Calculated properties

Rb₂ZnF₆ in Fm-3m was studied in vdW-DF-cx, where its lowest zone-centre optic mode frequency (negative when imaginary) equals 69.53 cm^-1.
ZrIr₂As₂ in I4/mmm was studied in GGA-PBEsol, where its lowest zone-centre optic mode frequency (negative when imaginary) equals -33.76 cm^-1.
Na₃TaS₂Se₂ in Fmm2 was studied in r²SCAN, where its lowest zone-centre optic mode frequency (negative when imaginary) equals 44.02 cm^-1.
tetrapalladium sulfide in P-42₁c (+2.4% uniaxial deformation along [100]) was studied in GGA-PBEsol, where its lowest zone-centre optic mode frequency (negative when imaginary) equals 61.80 cm^-1.
YScInN₃ in P3m1 ((10-10) in-plane biaxial strain of -1.5%) was studied in GGA-PBEsol, where its lowest zone-centre optic mode frequency (negative when imaginary) equals 107.1 cm^-1, its mean κ_lat (T = 300 K) equals 10.45 W m⁻¹ K⁻¹, its phonon thermal conductivity perpendicular to the c-axis at 300 K equals 11.79 W m⁻¹ K⁻¹, its c-axis lattice thermal conductivity at 300 K equals 7.766 W m⁻¹ K⁻¹ and its mean κ_lat of the monoisotopic crystal at T = 300 K equals 10.46 W m⁻¹ K⁻¹.
Within GGA-PBEsol, AcBr₂I in Cmcm (+2% uniaxial deformation along [010]) is found to have a lowest zone-centre optic mode frequency (negative when imaginary) of 40.40 cm^-1, an average electronic part of the relative permittivity of 4.874 and a n∞ (orientational average) of 2.208.
Within HSE, Ca₂ScTaO₆ in P4/mmm is found to have a lowest zone-centre optic mode frequency (negative when imaginary) of -221.8 cm^-1.
Within PET-OMat-S (machine-learned potential), MgNb2Rh3 in P4/mmm is found to have a lowest zone-centre optic mode frequency (negative when imaginary) of 79.47 cm^-1.